Calculated properties

- thermal ALD of ScSi on Sc/Si-terminated ScSi(010) (axes c < a < b) from Sc(MeCp)3, then Si2Cl6, then H2, doses: 10 Pa for 2 s then 100 Pa for 10 s then 100 Pa for 10 s, with 5 s purges: a mean-field microkinetic model on optB88-vdW//rev-vdW-DF2 (worse than guessing on published processes) (remark: this model missed its lab check; the model has no silicide that is richer in Si; growth from the precursor alone may be false; the precursor already loosens a ligand as it lands; the model has no sink for the precursor's carbon, so any that stays limits growth; some by-products' volatility is assumed; no growth of ScSi, with solid Sc2C3 favoured; that may be false, as this functional puts deposition too far uphill; not yet steady) net number of Sc atoms deposited per unit area per cycle at 300 °C 0.12 atoms/nm²